Simulation summary

- (Mg, Nb) co-doped BaZrO3 perovskite (1 Mg and 2 Nb on Zr sites per 8 f.u.), lowest-energy configuration found, relaxed to zero stress, space group P4/m: r²SCAN+rVV10 (remark: not checked against measurements; its symmetry isn't settled) mean zirconium–ligand distance 2.091 Å, min. Zr bond length 2.050 Å, effective CN of Zr atoms 6, greatest distance of any Zr atom from its ideal site 0.00 Å, greatest distance of any O atom from its ideal site 0.11 Å